Crystal, Space group, System, Theory, Result
Ti₂Co₃Al₃, P4̄m2, "(001) biaxial strain, ε∥ = +1.5%, ε⊥ = 0", EAM (force field), "energy relative to the unstrained cell 5.695 meV/atom; mean in-plane stress, positive in tension 3.949 GPa"
ordered W₀.₅Mo₀.₅S₂, -, "2D form, in-plane uniaxial ε = +3%, ⊥ shortest lattice translation, other dimensions kept constant", PET-OMat-S (machine-learned potential), "energy relative to the unstrained cell 10.03 meV/atom; uniaxial stress, positive in tension 3.571 N/m"
ordered Ba₀.₅Sr₀.₅Hf₀.₅Ti₀.₅O₃, Pmmm, (100) in-plane biaxial strain of +2%, PET-OMAD-S (machine-learned potential), "energy relative to the unstrained cell 11.22 meV/atom; mean in-plane stress, positive in tension 6.608 GPa"
ordered Mg₀.₅Cd₀.₂₅Zn₀.₂₅O, C2/m, (100) in-plane biaxial strain of -1%, GGA-PBEsol, "energy relative to the unstrained cell 1.966 meV/atom; mean in-plane stress, positive in tension -3.046 GPa"
ordered Sn₀.₂Si₀.₃Ge₀.₅, I4̄m2, (001) in-plane biaxial strain of +1.2%, GFN1-xTB (tight binding), "energy relative to the unstrained cell 2.055 meV/atom; mean in-plane stress, positive in tension 1.083 GPa"
Ti4MoAl3, Cm, -3% biaxial strain in the (100) plane, r²SCAN, "energy relative to the unstrained cell 20.87 meV/atom; mean in-plane stress, positive in tension -6.042 GPa"
Hf3VCN3, I4mm, -1% biaxial strain in the (001) plane, PET-OMat-S (machine-learned potential), "energy relative to the unstrained cell 4.107 meV/atom; mean in-plane stress, positive in tension -5.900 GPa"
ordered Sn₀.₂₅Si₀.₂₅Ge₀.₅, P3m1, "(0001) biaxial strain, ε∥ = +3%, ε⊥ = 0", PET-OMAD-S (machine-learned potential), "energy relative to the unstrained cell 18.60 meV/atom; mean in-plane stress, positive in tension 3.747 GPa"
Ga2SeS, -, "sheet, +2% uniaxial strain along a shortest lattice vector, other dimensions held", PET-OMat-S (machine-learned potential), "energy relative to the unstrained cell 2.493 meV/atom; uniaxial stress, positive in tension 1.331 N/m"
beta-tridymite SiO₂, P6₃/mmc, uniaxial [112̄0] strain of -1.2%, PET-OMAD-S (machine-learned potential), "energy relative to the unstrained cell 1.094 meV/atom; uniaxial stress, positive in tension -1.708 GPa"
3C-SiC, F4̄3m, "(001) biaxial strain, ε∥ = -3%, ε⊥ = 0", SCAN, "energy relative to the unstrained cell 33.78 meV/atom; mean in-plane stress, positive in tension -18.33 GPa"
Na₂AgI₃, P3̄m1, (0001) in-plane biaxial strain of +0.8%, SevenNet-0 (machine-learned potential), "energy relative to the unstrained cell 0.325 meV/atom; mean in-plane stress, positive in tension 0.206 GPa"